DFT results

gaseous NbCl5(CO), name: carbonylpentachloroniobium | PBE0-D3(BJ)//ωB97X-D3(BJ) (remark: not checked against measurements) | vertical IP: 10.45 eV | adiabatic ionization energy: 9.86 eV | electron affinity (vertical): 2.78 eV | electron affinity E(optimized neutral) − E(optimized anion): 3.28 eV | anion VDE: 3.60 eV
gaseous Zn(acac), name: (acetylacetonato)zinc | r2SCAN-D4//ωB97X-D3(BJ) (remark: not checked against measurements) | vertical IP: 7.56 eV | adiabatic ionization energy: 6.92 eV | electron affinity (vertical): 0.78 eV | electron affinity E(optimized neutral) − E(optimized anion): 1.25 eV | anion VDE: 2.29 eV
gaseous BMe2(iPr), name: isopropyldimethylborane | B2GP-PLYP-D3(BJ)//ωB97X-D3(BJ) | vertical IP: 9.93 eV | adiabatic ionization energy: 8.89 eV
gaseous MoH(CO)2, name: dicarbonylhydridomolybdenum | CCSD(T)//ωB97X-D3(BJ) (remark: not checked against measurements) | vertical IP: 7.90 eV | electron affinity (vertical): 1.44 eV
gaseous P(CF3)3, name: tris(trifluoromethyl)phosphine | ωB97M-V//ωB97X-D3(BJ) | vertical IP: 11.56 eV
gaseous SiH2(SMe), name: dihydrido(methanethiolato)silicon | r2SCAN-D4//ωB97X-D3(BJ) (remark: not checked against measurements) | vertical IP: 7.88 eV | adiabatic ionization energy: 7.09 eV | electron affinity (vertical): 0.78 eV | electron affinity E(optimized neutral) − E(optimized anion): 1.52 eV | anion VDE: 2.21 eV
gaseous InCl2(OSiMe3), name: dichloro(trimethylsiloxo)indium | r2SCAN-D4//ωB97X-D3(BJ) (remark: not checked against measurements) | vertical IP: 9.60 eV | adiabatic ionization energy: 8.87 eV | electron affinity (vertical): 0.95 eV | electron affinity E(optimized neutral) − E(optimized anion): 2.36 eV | anion VDE: 3.48 eV
gaseous Ir(hfac)(C2H4), name: (ethylene)(hexafluoroacetylacetonato)iridium | r2SCAN-D4//ωB97X-D3(BJ) (remark: not checked against measurements) | vertical IP: 7.77 eV | adiabatic ionization energy: 7.70 eV | electron affinity E(optimized neutral) − E(optimized anion): 2.19 eV | anion VDE: 2.50 eV
gaseous GeMeEt, name: ethyl(methyl)germanium | PBE0-D3(BJ)//ωB97X-D3(BJ) (remark: not checked against measurements) | vertical IP: 8.00 eV | adiabatic ionization energy: 7.57 eV | electron affinity (vertical): 0.51 eV | electron affinity E(optimized neutral) − E(optimized anion): 0.63 eV | anion VDE: 0.66 eV
gaseous HfCp2Br2, name: dibromobis(cyclopentadienyl)hafnium | r2SCAN-D4//ωB97X-D3(BJ) (remark: not checked against measurements) | vertical IP: 8.02 eV | adiabatic ionization energy: 7.89 eV | electron affinity (vertical): 0.43 eV | electron affinity E(optimized neutral) − E(optimized anion): 0.86 eV | anion VDE: 1.10 eV
gaseous TiCp(OMe)3, name: (cyclopentadienyl)trimethoxotitanium | r2SCAN-D4//ωB97X-D3(BJ) (remark: not checked against measurements) | vertical IP: 8.13 eV | adiabatic ionization energy: 7.72 eV | electron affinity E(optimized neutral) − E(optimized anion): 0.27 eV | anion VDE: 0.80 eV
gaseous RuH2(CO)3, name: tricarbonyldihydridoruthenium | r2SCAN-D4//ωB97X-D3(BJ) (remark: not checked against measurements) | vertical IP: 9.50 eV | adiabatic ionization potential with rearrangement of the cation: 8.07 eV | electron affinity (vertical): 1.53 eV | electron affinity E(optimized neutral) − E(optimized anion): 1.88 eV | anion VDE: 2.04 eV
gaseous SiCl(NMe2)2, name: chlorobis(dimethylamido)silicon | r2SCAN-D4//ωB97X-D3(BJ) (remark: not checked against measurements) | vertical IP: 7.13 eV | adiabatic ionization energy: 5.89 eV | electron affinity (vertical): 0.50 eV | electron affinity E(optimized neutral) − E(optimized anion): 1.44 eV | anion VDE: 2.09 eV
gaseous Mn2(CO)10, name: dimanganese decacarbonyl | r2SCAN-D4//ωB97X-D3(BJ) (remark: not checked against measurements; the double hybrid and the other functionals disagree) | vertical IP: 8.45 eV | adiabatic ionization potential with rearrangement of the cation: 8.16 eV | electron affinity (vertical): 1.01 eV | electron affinity E(optimized neutral) − E(optimized anion): 2.14 eV | anion VDE: 2.47 eV
gaseous HfCl4(OH2), name: aquatetrachlorohafnium | B2GP-PLYP-D3(BJ)//ωB97X-D3(BJ) (remark: not checked against measurements) | vertical IP: 11.25 eV | adiabatic ionization energy: 10.18 eV | electron affinity (vertical): 0.24 eV | electron affinity E(optimized neutral) − E(optimized anion): 0.83 eV | anion VDE: 1.90 eV
gaseous TaMe4, name: tetramethyltantalum | B2GP-PLYP-D3(BJ)//ωB97X-D3(BJ) (remark: not checked against measurements; a structure keeps a stray imaginary mode) | vertical IP: 6.00 eV | adiabatic ionization energy: 5.60 eV | electron affinity (vertical): -0.06 eV | electron affinity E(optimized neutral) − E(optimized anion): 0.10 eV
gaseous RhOCl2, name: dichlorooxorhodium | B2GP-PLYP-D3(BJ)//ωB97X-D3(BJ) (remark: not checked against measurements) | vertical IP: 10.53 eV | electron affinity E(optimized neutral) − E(optimized anion): 3.35 eV
gaseous SnMe3(NMe2), name: (dimethylamido)trimethyltin | B2GP-PLYP-D3(BJ)//ωB97X-D3(BJ) (remark: not checked against measurements) | vertical IP: 7.60 eV | adiabatic ionization energy: 6.98 eV
gaseous Sb(CF3)Cl2, name: dichloro(trifluoromethyl)antimony | ωB97M-V//ωB97X-D3(BJ) (remark: not checked against measurements) | vertical IP: 10.43 eV | adiabatic ionization energy: 9.91 eV | electron affinity (vertical): 0.58 eV | electron affinity E(optimized neutral) − E(optimized anion): 2.00 eV | anion VDE: 3.76 eV
gaseous Ga(acac)3, name: tris(acetylacetonato)gallium | r2SCAN-D4//ωB97X-D3(BJ) (remark: not checked against measurements) | vertical IP: 7.45 eV | adiabatic ionization energy: 7.45 eV | electron affinity E(optimized neutral) − E(optimized anion): 0.29 eV | anion VDE: 0.70 eV
gaseous PF5, name: phosphorus pentafluoride | ωB97M-V//ωB97X-D3(BJ) (remark: unsure, as CCSD(T) disagrees) | vertical IP: 15.15 eV
gaseous GeCl(NH2)3, name: triaminochlorogermane | ωB97M-V//ωB97X-D3(BJ) (remark: not checked against measurements) | vertical IP: 10.04 eV | adiabatic ionization energy: 9.04 eV | electron affinity E(optimized neutral) − E(optimized anion): 0.08 eV | anion VDE: 2.34 eV
gaseous AsH2Br, name: bromoarsine | B2GP-PLYP-D3(BJ)//ωB97X-D3(BJ) | vertical IP: 9.90 eV
gaseous SOF2, name: thionyl fluoride | ωB97M-V//ωB97X-D3(BJ) (remark: not checked against measurements) | vertical IP: 12.54 eV | adiabatic ionization energy: 12.17 eV | anion VDE: 3.53 eV